The reaction Ru(EtCp)2 → C14H17Ru* + H* (by C-H scission, with the H going to the surface's N; Ru(EtCp)2 = bis(ethylcyclopentadienyl)ruthenium) on uncovered t-W$_{2}$N(001), β-Mo$_{2}$N prototype (1.46 nm² cell) was studied in r²SCAN+rVV10 (remark: crowded by its periodic images; the slab has a lower form), where its atoms-in-molecules (AIM) charge of the reacting W atom at the transition state equals 0.84 e, its atoms-in-molecules (AIM) charge of the reacting N atom at the transition state equals -1.58 e, its atoms-in-molecules (AIM) charge of the reacting C atom at the transition state equals -0.39 e and its atoms-in-molecules (AIM) charge of the reacting H atom at the transition state equals 0.39 e.